{"compound": "a-SiO2 with an OH site density of 4.1 sites/nm²", "system": "isopropoxodimethylaluminium adsorbed on a full inhibitor layer of (dimethylamino)trimethylsilane (bound by SiMe3(NMe2) + H* → SiC3H9* + C2H7N; 2.8 per nm²), 1.45 nm² surface unit cell", "method": "r²SCAN+rVV10", "remark": "one patch of a glass that a learned potential made; the slab has a lower form", "shortest distance from the molecule's Al to an inhibitor's C [Å]": 2.76, "height of the precursor's Al above the undisturbed layer's top heavy atom [Å]": -0.1, "net Bader charge of the adsorbed molecule [e]": 0.01}
{"compound": "a-Al2O3 with an OH site density of 7.2 sites/nm²", "system": "trimethylaluminium adsorbed on a full inhibitor layer of aniline (bound by aniline + OH* → C6H6N* + H2O; 4.5 per nm²), less one molecule per cell,, 1.11 nm² surface unit cell", "method": "r²SCAN+rVV10", "remark": "one patch of a glass that a learned potential made; the slab has a lower form", "shortest distance from the molecule's Al to an inhibitor's C [Å]": 2.77, "height of the precursor's Al above the undisturbed layer's top heavy atom [Å]": -0.7, "net Bader charge of the adsorbed molecule [e]": -0.01}
{"compound": "bare tungsten(110)", "system": "isopropoxodimethylaluminium adsorbed on a full inhibitor layer of bis(dimethylamino)dimethylsilane (bound by SiMe2(NMe2)2 → SiC4H12N* + C2H6N*; 1.3 per nm²), 1.48 nm² surface unit cell", "method": "r²SCAN+rVV10", "shortest distance from the molecule's Al to an inhibitor's C [Å]": 2.66, "height of the precursor's Al above the undisturbed layer's top heavy atom [Å]": 2.2, "net Bader charge of the adsorbed molecule [e]": -0.02}